We ran r2SCAN+rVV10 on P63/mmc Co(0001) on F-43m ZnS(111)B, fit 2 and found that its closest atomic contact across the interface is 2.21 Å and its potential step due to the interface dipole is -0.605 eV.
When Ni2CoHoB2 in Cmmm is calculated with DFT-LDA (remark: 4f moments left out), the net magnetization is 0.0 μB/atom.
When a stack with a mixed oxide of aluminum (50%) and tungsten (50%) between amorphous SiO2 and amorphous HfO2 is calculated with DFT (r2SCAN) (remark: a learned potential made the glass), the added thickness is 3.17 Å and the energy per cation with respect to the bulk crystalline oxide is 0.238 eV.
When a film of V2GaC (0001) (P6_3/mmc) on Si3N4 (10-10) (P6_3/m) is calculated with r2SCAN+rVV10 (remark: this method failed a lab check: work of separation), the work of separation is 4.01 J/m^2.
When Ta2O5 (110) (C2/c) with a TiO2 (110) (P4_2/mnm) overlayer is calculated with r2SCAN+rVV10 with HSE06 band edges, the valence band discontinuity ΔEv (positive if higher in TiO2) is -0.639 eV and the conduction band discontinuity ΔEc (positive if higher in TiO2) is -1.95 eV.
We ran DFT (r2SCAN) on Ga2Y in I4_1/amd and found that its net magnetization is 0.0 μB/atom.
We ran DFT (r2SCAN) on Cd2SeTe (110) contacted by NbC and found that its interfacial energy is 1.09 J/m^2.
When Fm-3m NbC(100) on Fm-3m CaO(100), fit 2 is calculated with r2SCAN+rVV10, the closest atomic contact across the interface is 2.04 Å and the potential step due to the interface dipole is 1.43 eV.
We ran r2SCAN+rVV10 on a film of TiN (100) (Fm-3m) on KZnF3 (100) (Pm-3m) (remark: this method failed a lab check: work of separation) and found that its work of separation is 1.75 J/m^2.
We ran DFT (r2SCAN) on Al2ZnNi in P4_2/mnm and found that its weight gain in the first step of aluminum uptake is 15.2 %.
We ran r2SCAN+rVV10 on a film of LaOS (201) (Cmce) on InP (100) (F-43m) and found that its work of separation is 0.870 J/m^2, its closest atomic contact across the interface is 2.12 Å and its potential step due to the interface dipole is -0.837 eV.
We ran r2SCAN+rVV10 with HSE06 band edges on BN (0001) (P6_3/mmc) with a GaSb (110) (F-43m) overlayer and found that its valence band discontinuity ΔEv (positive if higher in GaSb) is 2.19 eV and its conduction band discontinuity ΔEc (positive if higher in GaSb) is -2.72 eV.
We ran DFT (r2SCAN) on HfNi4Be2Si2 in P4/mmm and found that its heat of formation is -0.6 eV per atom.
We ran r2SCAN+rVV10 with HSE06 band edges on Fm-3m Ag(111) on P63mc CdBr2(0001) [4H polytype], fit 2 (remark: this method failed a lab check: a barrier's change between two metals on one substrate) and found that its n-type Schottky barrier is 0.158 eV and its p-type Schottky barrier is 3.73 eV.
We ran HSE06 with r2SCAN's spin-orbit shift on In2Se3-oct/GaS bilayer and found that its calculated energy gap of GaS is 3.30 eV and its calculated energy gap of In2Se3-oct is 1.50 eV.
When a film of ZnCl2 (110) (Pna2_1) on ZnGa2O4 (111) (Fd-3m) is calculated with r2SCAN+rVV10, the work of separation is 1.47 J/m^2, the closest atomic contact across the interface is 1.99 Å and the potential step due to the interface dipole is 1.91 eV.